HSE06 hybrid DFT predicts that silicon dangling bond with two Si neighbors and one O neighbor, near the interface between Si(001) and SiO2 (1.3 Å on the silicon side of interface no. 1) (remark: one site in one model; one charge is only metastable; this method failed its lab check) has a transition level above valence band of Si (0/-1) of 1.22 eV.

HSE06 hybrid DFT predicts that H interstitial close to the Si(001)/Si4O5N2 interface (depth 1.3 Å in Si (interface 1), bonded to 1 Si in charge state +1 and to 1 Si in charge state -1) (remark: one site in one model; one charge is only metastable; includes a wider rearrangement of the stack; a lower state of another sort isn't counted; its depth differs with its charge; this method missed its lab check) has a transition level above valence band of Si (+1/0) of 1.27 eV, a transition level below conduction band of Si (+1/0) of -0.14 eV, a transition level above valence band of amorphous Si4O5N2 (+1/0) of 3.76 eV and a transition level below conduction band of amorphous Si4O5N2 (+1/0) of 2.24 eV.

HISS predicts that Si dangling bond (two Si and one O back bonds) near the interface of ZrO2 on Si(001) with a SiO2 interlayer (in the silicon layer, 0.5 Å away from interface 4 with SiO2, bottom (001) face) (remark: one site in one model; the same calculation in HSE06 failed its lab check) has a transition level above valence band of Si (+1/0) of 0.37 eV.

HSE06 hybrid DFT predicts that an O vacancy near the interface of a HfO2 and SiO2 bilayer on Si(001), HfO2 outermost (0.2 Å into the Si from interface 4, the lower (001) face of Si against SiO2, at a site bonded to 2 Si) (remark: one site in one model; one charge is only metastable; this method missed its lab check) has a transition level above valence band of Si (0/-2) of 1.97 eV, a transition level below conduction band of Si (0/-2) of -0.84 eV, a transition level above valence band of amorphous HfO2 (0/-2) of 5.19 eV, a transition level below conduction band of amorphous HfO2 (0/-2) of 0.37 eV, a transition level above valence band of amorphous SiO2 (0/-2) of 5.74 eV and a transition level below conduction band of amorphous SiO2 (0/-2) of 1.73 eV.